DFT results

copper zinc oxide Cu2ZnO4 in I4_1/amd / AMSET without the carriers' screening of phonons (r²SCAN's bands fitted to HSE06's, with spin-orbit coupling) / polar optical phonon (POP) fraction of intrinsic electron scattering at 900 K: 95 % / ratio of the maximum n-type power factor along the best axis to the worst-axis power factor at the same carrier concentration (AMSET, 900 K): 113.6 / peak n-type thermoelectric power factor S²σ at 900 K along the most favorable axis, from AMSET: 37.5 μW/(cm K²) / σ (AMSET, ne = 10¹⁹ cm⁻³, T = 900 K): 7 S/cm / electron mobility at n = 10¹⁹ cm⁻³ and 900 K (AMSET): 4 cm²/Vs
orthorhombic cadmium diphosphide / AMSET without the carriers' screening of phonons (r²SCAN's bands fitted to HSE06's, with spin-orbit coupling) / polar optical phonon (POP) fraction of intrinsic electron scattering at 900 K: 93 % / ratio of the maximum n-type power factor along the best axis to the worst-axis power factor at the same carrier concentration (AMSET, 900 K): 4.1 / peak n-type thermoelectric power factor S²σ at 900 K along the most favorable axis, from AMSET: 39.9 μW/(cm K²) / σ (AMSET, ne = 10¹⁹ cm⁻³, T = 900 K): 21 S/cm / electron mobility at n = 10¹⁹ cm⁻³ and 900 K (AMSET): 13 cm²/Vs
scheelite lutetium orthovanadate / AMSET without the carriers' screening of phonons (r²SCAN's bands fitted to HSE06's, with spin-orbit coupling) / polar optical phonon (POP) fraction of intrinsic electron scattering at 900 K: 100 % / ratio of the maximum n-type power factor along the best axis to the worst-axis power factor at the same carrier concentration (AMSET, 900 K): 4.0 / peak n-type thermoelectric power factor S²σ at 900 K along the most favorable axis, from AMSET: 3.3 μW/(cm K²) / σ (AMSET, ne = 10¹⁹ cm⁻³, T = 900 K): 1 S/cm / electron mobility at n = 10¹⁹ cm⁻³ and 900 K (AMSET): 1 cm²/Vs
Al5C3N in P6_3/mmc / AMSET without the carriers' screening of phonons (r²SCAN's bands fitted to HSE06's, with spin-orbit coupling) / polar optical phonon (POP) fraction of intrinsic electron scattering at 900 K: 96 % / ratio of the maximum n-type power factor along the best axis to the worst-axis power factor at the same carrier concentration (AMSET, 900 K): 12.9 / peak n-type thermoelectric power factor S²σ at 900 K along the most favorable axis, from AMSET: 18.0 μW/(cm K²) / σ (AMSET, ne = 10¹⁹ cm⁻³, T = 900 K): 31 S/cm / electron mobility at n = 10¹⁹ cm⁻³ and 900 K (AMSET): 19 cm²/Vs
ordered Mg3As1.5P0.5 in P4_2/nmc / AMSET without the carriers' screening of phonons (r²SCAN's bands fitted to HSE06's, with spin-orbit coupling) / polar optical phonon (POP) fraction of intrinsic electron scattering at 900 K: 98 % / ratio of the maximum n-type power factor along the best axis to the worst-axis power factor at the same carrier concentration (AMSET, 900 K): 1.3 / peak n-type thermoelectric power factor S²σ at 900 K along the most favorable axis, from AMSET: 10.9 μW/(cm K²) / σ (AMSET, ne = 10¹⁹ cm⁻³, T = 900 K): 36 S/cm / electron mobility at n = 10¹⁹ cm⁻³ and 900 K (AMSET): 22 cm²/Vs
sodium copper titanium selenide NaCu3TiSe4 in Cm / AMSET without the carriers' screening of phonons (r²SCAN's bands fitted to HSE06's, with spin-orbit coupling) / polar optical phonon (POP) fraction of intrinsic electron scattering at 900 K: 96 % / ratio of the maximum n-type power factor along the best axis to the worst-axis power factor at the same carrier concentration (AMSET, 900 K): 14.1 / peak n-type thermoelectric power factor S²σ at 900 K along the most favorable axis, from AMSET: 5.1 μW/(cm K²) / σ (AMSET, ne = 10¹⁹ cm⁻³, T = 900 K): 1 S/cm / electron mobility at n = 10¹⁹ cm⁻³ and 900 K (AMSET): 1 cm²/Vs
barium copper scandium sulfide BaCuScS3 in Cmcm / AMSET without the carriers' screening of phonons (r²SCAN's bands fitted to HSE06's, with spin-orbit coupling) / polar optical phonon (POP) fraction of intrinsic electron scattering at 900 K: 100 % / ratio of the maximum n-type power factor along the best axis to the worst-axis power factor at the same carrier concentration (AMSET, 900 K): 5.8 / peak n-type thermoelectric power factor S²σ at 900 K along the most favorable axis, from AMSET: 9.9 μW/(cm K²) / σ (AMSET, ne = 10¹⁹ cm⁻³, T = 900 K): 10 S/cm / electron mobility at n = 10¹⁹ cm⁻³ and 900 K (AMSET): 6 cm²/Vs
sodium lanthanum antimonide Na6LaSb3 in R-3m / AMSET without the carriers' screening of phonons (r²SCAN's bands fitted to HSE06's, with spin-orbit coupling) / polar optical phonon (POP) fraction of intrinsic electron scattering at 900 K: 96 % / ratio of the maximum n-type power factor along the best axis to the worst-axis power factor at the same carrier concentration (AMSET, 900 K): 177.2 / peak n-type thermoelectric power factor S²σ at 900 K along the most favorable axis, from AMSET: 12.1 μW/(cm K²) / σ (AMSET, ne = 10¹⁹ cm⁻³, T = 900 K): 16 S/cm / electron mobility at n = 10¹⁹ cm⁻³ and 900 K (AMSET): 6 cm²/Vs
Ag2ZnO2 in P21/c / AMSET without the carriers' screening of phonons (r²SCAN's bands fitted to HSE06's, with spin-orbit coupling) / polar optical phonon (POP) fraction of intrinsic electron scattering at 900 K: 96 % / ratio of the maximum n-type power factor along the best axis to the worst-axis power factor at the same carrier concentration (AMSET, 900 K): 1.9 / peak n-type thermoelectric power factor S²σ at 900 K along the most favorable axis, from AMSET: 8.8 μW/(cm K²) / σ (AMSET, ne = 10¹⁹ cm⁻³, T = 900 K): 22 S/cm / electron mobility at n = 10¹⁹ cm⁻³ and 900 K (AMSET): 14 cm²/Vs
gallium molybdenum oxide Ga2MoO6 in P4_2/mnm / AMSET without the carriers' screening of phonons (r²SCAN's bands fitted to HSE06's, with spin-orbit coupling) / polar optical phonon (POP) fraction of intrinsic electron scattering at 900 K: 99 % / ratio of the maximum n-type power factor along the best axis to the worst-axis power factor at the same carrier concentration (AMSET, 900 K): 4.2 / peak n-type thermoelectric power factor S²σ at 900 K along the most favorable axis, from AMSET: 5.6 μW/(cm K²) / σ (AMSET, ne = 10¹⁹ cm⁻³, T = 900 K): 6 S/cm / electron mobility at n = 10¹⁹ cm⁻³ and 900 K (AMSET): 4 cm²/Vs
thallium copper hafnium sulfide TlCuHfS3 in Pnma / AMSET without the carriers' screening of phonons (r²SCAN's bands fitted to HSE06's, with spin-orbit coupling) / polar optical phonon (POP) fraction of intrinsic electron scattering at 900 K: 97 % / ratio of the maximum n-type power factor along the best axis to the worst-axis power factor at the same carrier concentration (AMSET, 900 K): 31.9 / peak n-type thermoelectric power factor S²σ at 900 K along the most favorable axis, from AMSET: 16.6 μW/(cm K²) / σ (AMSET, ne = 10¹⁹ cm⁻³, T = 900 K): 4 S/cm / electron mobility at n = 10¹⁹ cm⁻³ and 900 K (AMSET): 2 cm²/Vs
magnesium boron nitride in P4/mmm / AMSET without the carriers' screening of phonons (r²SCAN's bands fitted to HSE06's, with spin-orbit coupling) / polar optical phonon (POP) fraction of intrinsic electron scattering at 900 K: 97 % / ratio of the maximum n-type power factor along the best axis to the worst-axis power factor at the same carrier concentration (AMSET, 900 K): 5.6 / peak n-type thermoelectric power factor S²σ at 900 K along the most favorable axis, from AMSET: 3.5 μW/(cm K²) / σ (AMSET, ne = 10¹⁹ cm⁻³, T = 900 K): 20 S/cm / electron mobility at n = 10¹⁹ cm⁻³ and 900 K (AMSET): 13 cm²/Vs